NH3/α-quartz SiO2(0001) (bare, Si–O–Si-terminated), molecular adsorption, coverage 0.70 nm⁻² / HSE06-D3//r2SCAN+rVV10 (remark: not checked against measurements) / ΔE_ads (negative means binding) -0.19 eV
Cu(100) with one in four surface atoms substituted by Mn / DFT (PBEsol) (remark: the added element's arrangement is assumed) / surface d-band centre of Cu, referenced to the Fermi energy -2.59 eV / surface d-band centre of Mn, referenced to the Fermi energy -0.94 eV
Mo (Im-3m), free-standing 0.6 nm diameter [111] nanowire, 5 atoms per repeat / DFT (r2SCAN) (remark: another spin state competes) / Fermi-level DOS per atom 0.767 states/(eV atom)
Ga-site-doped InGaZnO4 (R3m, Si/(Si + Ga) = 6.25 at.%, N_Si = 7.7×10²⁰ cm⁻³), gallium and zinc occupying different crystal layers, neutral dopant superlattice, r2SCAN cell parameters of the undoped host, SOC excluded / DFT (r2SCAN) (remark: the same calculation in HSE06 missed its lab check) / rigid-band optical mass m*_opt along c of the undoped crystal at matched electron density 0.395 m0 / optical mass tensor component normal to c for undoped host bands rigidly filled to the same electron density 0.389 m0
Pbcn Hf0.5Zr0.5O2 (100) slab in vacuum (6 cation layers), Miller indices referred to a 4.9 × 5.7 × 5.2 Å cell, alternating Hf and Zr planes, under -3% biaxial strain, clean surfaces / HSE06 on r2SCAN+rVV10 geometries (remark: not checked against measurements; the film left that phase as it relaxed, and what it became depends on the search) / slab excess energy over the equally strained bulk, divided by the combined area of both faces 1.397 J/m2 / energy relative to the unstrained bulk monoclinic (P21/c) phase 537.3 meV per cation / abs(E_vac(top face) − E_vac(bottom face)) 0.00 eV
OH/RuAl(100) adlayer system with Al termination, in-plane cell area 1.07 nm² / optB88-vdW//rev-vdW-DF2 (remark: not checked against measurements) / ΔE_f per adsorbate at 0.9 nm^-2 vs. H2O(g) and H2(g), mean -1.47 eV / ΔE_f per adsorbate at 3.7 nm^-2 vs. H2O(g) and H2(g), mean -1.64 eV / ΔE_f per adsorbate at 5.6 nm^-2 vs. H2O(g) and H2(g), mean -1.65 eV / ΔE_f per adsorbate at 7.4 nm^-2 vs. H2O(g) and H2(g), mean -1.55 eV / ΔE_f per adsorbate at 14.9 nm^-2 vs. H2O(g) and H2(g), mean -1.27 eV
the gas-phase dissociative ionization e⁻ + SiCl(NMe2)3 → SiCl(NMe2)2 + NMe2⁺ + 2 e⁻ / r2SCAN-D4//ωB97X-D3(BJ) (remark: not checked against measurements; a ground state's spin is unsure; the ion is taken intact, though it has a lower isomer) / thermochemical threshold at 0 K 12.41 eV
a-HfO2 slab with 6.7 surface OH per nm², (cyclopentadienyl)tris(dimethylamido)hafnium adsorbed on a full inhibitor layer of butyl(dimethylamino)dimethylsilane (bound by SiMe2(nBu)(NMe2) + H* → SiC6H15* + C2H7N; 2.5 per nm²), less one molecule per cell,, A = 1.19 nm² per cell / transition-state theory on ωB97M-V//r2SCAN+rVV10 (remark: not checked against measurements; one patch of a glass that a learned potential made; with estimated vibrations) / Arrhenius E_des for intact molecular desorption at 250 °C 0.98 eV / 150 °C rate constant for desorption as the intact molecule, as log10(k/s⁻¹) 7.4 / 250 °C rate constant for desorption as the intact molecule, as log10(k/s⁻¹) 9.6 / 350 °C rate constant for desorption as the intact molecule, as log10(k/s⁻¹) 11.1
HfCp(NMe2)3 adsorbed on amorphous InGaZnO4 with 6.9 OH per nm², molecular adsorption, coverage 0.86 nm⁻² / r2SCAN+rVV10 (remark: one small patch, and a learned potential made the glass; the surface is metastable, as it has a lower form) / net charge of the adsorbed species by Bader partitioning 0.18 e / ΔE_vac on adsorption -0.56 eV
CsCl-type InLa / r2SCAN + Boltzmann transport with electron-phonon scattering (remark: this method missed its lab check on Hall coefficients for a constant mean free path; the lattice has imaginary phonons at 295 K in one or more functionals) / low-field ordinary Hall constant at 295 K (positive if hole-like) -8.81 ×10⁻¹⁰ m³/C / lattice-scattering-limited Hall mobility at 295 K 17 cm2/V·s
m-ZrO2 (-101) slab in vacuum (P21/c, 16 cation layers), clean surface / LDA on r2SCAN+rVV10 geometries (remark: not checked against measurements) / E_surf (mean of both faces) 1.52 J/m2 / ΔE vs. bulk monoclinic (P21/c) 209.4 meV per cation / abs(E_vac(top face) − E_vac(bottom face)) 0.00 eV
gas-phase dissociation SnMe3(SMe) → SnMe2(SMe) + CH3 / B2GP-PLYP-D3(BJ)//ωB97X-D3(BJ) (remark: not checked against measurements) / ΔE_diss(0 K) 2.82 eV
Ir(hfac)(CO) adsorbed on Ir(211), hfac: hexafluoroacetylacetonate / RPBE//rev-vdW-DF2 (remark: the same calculation in rev-vdW-DF2 missed its lab check) / formation energy referenced to solid Ir and gas-phase CH4, H2O, HF and H2 12.56 eV
gas-phase dissociation AlH2(NMe2) → AlH(NMe2) + H / PBE0-D3(BJ)//ωB97X-D3(BJ) (remark: not checked against measurements) / ΔE_diss(0 K) 3.43 eV
TaC (Fm-3m), Co migration by the interstitial mechanism / DFT (r2SCAN) / Bader charge on Co in the most stable configuration 0.04 e / local magnetic moment on Co in the most stable configuration 0.0 Bohr magnetons / ΔV_rel (ground state) 14.8 Å3 / shortest Co–C interatomic distance in the most stable configuration 1.94 Å / shortest Co–Ta interatomic distance in the most stable configuration 2.26 Å
cubic niobium (Im-3m, #229), vacancy-mediated jump of one Hf solute atom into an adjacent vacant Nb site, 2.86 Å hop along (0.5, 0.5, 0.5) in fractional coordinates / r2SCAN + a wind-force scattering model (remark: this method missed its lab check; its sign is often wrong in transition metals) / K (= Z*_w·ρ, j ∥ jump direction, negative along the electron flow) 77 μΩ-cm